Computed values

Cs2CoS2F (P-3m1) by ωB97X => calculated VBM–CBM gap 6.74 eV